| Crystal | Symmetry | Case | Method | Remark | Result |
|---|---|---|---|---|---|
| orthorhombic Au7Cu | Fmmm | - | PBEsol | - | volume per atom 16.4 Å³ per atom |
| tetragonal TiVW2 | P4/mmm | - | PBEsol+DMFT | - | calculated electronic band gap 0.00 eV |
| cubic NbRuFe4 | F-43m | - | TPSS | - | magnetization M 1.37 μB per atom |
| tetragonal YTi2Ru3 | P4/mmm | - | HSE06 | - | volume per atom 15.8 Å³ per atom |
| rhombohedral Pb2Zn3S2Te3 | R3m | - | PBE0+SOC | - | calculated electronic band gap 1.30 eV |
| tetragonal TaAuAl | P4/nmm | - | WC | - | N(E) within ~0.2 eV of EF 0.491 states/eV per atom |
| tetragonal MgYScAu2 | I-4m2 | - | mBEEF | doubtful: it includes the strain energy of another functional's geometry | heat of formation -0.78 eV per atom |
| pyrochlore Lu2Ti2O7 | Fd-3m | +0.5% uniaxial strain along [001] | mBEEF | - | calculated electronic band gap 3.15 eV |
| orthorhombic MnAlPb | Pnma | - | r2SCAN | - | volume per atom 20.8 Å³ per atom |
| cubic SrCaAuBi | F-43m | - | r2SCAN | - | volume per atom 29.4 Å³ per atom |
| orthorhombic MgBe4S2Se3 | Imm2 | - | r2SCAN+D4 | - | mean electronic dielectric constant ε∞ 5.106; orientationally averaged refractive index in the long-wavelength limit 2.260 |
| Pb3SeO4I2 | Amm2 | - | PBEsol | - | Voigt–Reuss–Hill shear modulus 21.88 GPa; modulus of elasticity (Hill average) 56.58 GPa; Hill-averaged Poisson ratio 0.293; isotropic aggregate VP 3.073 km/s; transverse elastic wave velocity in the polycrystal 1.663 km/s |